Calculated properties

crystal	symmetry	system	method	result	observed
cobaltous arsenate	Amm2	-	r²SCAN+U	formation energy -1.37 eV per atom	Co3(AsO4)2 (phase not stated): formation enthalpy = -1864.3 kJ/mol, or -1.4863 eV/atom (298.15 K)
nickel(II) carbonate	R-3c	-	r²SCAN+U	mean voltage with Li down to 1.5 V 2.53 V; capacity for Li down to 1.5 V 452 mAh/g; change of volume with Li down to 1.5 V 52 %; share of the capacity that fully reducing Ni could supply 100 %	-
γ-diindium triselenide	-	-	G0W0@r²SCAN (with r²SCAN's spin-orbit coupling added)	calculated least direct gap by G0W0 with spin-orbit coupling 2.17 eV; calculated excess of the least direct gap over the band gap by G0W0 with spin-orbit coupling 0.00 eV	-
Sc<sub>2</sub>SiTe<sub>5</sub>	P2/m	-	r²SCAN+rVV10	volume 31.0 Å³ per atom	-
AlSeF<sub>7</sub>	P1	NSP calculation	r²SCAN	volume 14.9 Å³ per atom	-
FeV<sub>3</sub>S<sub>4</sub>Cl<sub>4</sub>	Cc	-	r²SCAN+rVV10	formation energy -1.28 eV per atom	-
D8m pentatungsten trisilicide (110)	-	-	r²SCAN	surface energy 2.35 J/m²	-
Ge2Nb2O9	C2/c	no spin	r²SCAN+rVV10	volume 10.5 Å³ per atom	-
NiPd<sub>11</sub>Tl<sub>4</sub>H<sub>3</sub>	Pmmm	-	r²SCAN	volume 14.1 Å³ per atom	-
monocalcium ferrite (0001)	R-3m	-	r²SCAN	ionization energy 5.53 eV	-
Lu<sub>3</sub>CuO<sub>6</sub>	P-1	-	r²SCAN+U	volume 12.2 Å³ per atom	-
AuInHfF<sub>6</sub>	P2<sub>1</sub>	-	r²SCAN	density 7.83 g/cm³; energy above competing phases 57 meV/atom; cohesive energy 5.00 eV/atom; states at Fermi level 0.04 per eV per atom	-
La<sub>2</sub>BeAlGeSi (10-13)	P6<sub>3</sub>mc	-	r²SCAN	surface energy 1.22 J/m²	-
Ga2RuOS2	Cm	-	r²SCAN+rVV10	magnetic moment 0.00 μB per atom	-
NbSeO<sub>4</sub>F	Pmm2	-	r²SCAN+rVV10	density 4.14 g/cm³; energy above competing phases 131 meV/atom; cohesive energy 5.08 eV/atom	-
BaNi<sub>2</sub>Al	P6/mmm	-	r²SCAN	volume 23.0 Å³ per atom	-